Within HSE06-D3(BJ)//r2SCAN+rVV10, H2 adsorbed on a full inhibitor layer of acetylacetone (enol) (bound by Hacac + OH* → C5H7O2* + H2O; 2.8 per nm²) on w-CoO(0001) with a bridging OH density of 5.7 × 10¹⁴ cm⁻² (Co native oxide model) (1.40 nm² cell) (remark: r2SCAN+rVV10 missed its lab check on layers' densities and losses) is found to have a non-dissociative adsorption energy (negative if bound) of -0.10 eV.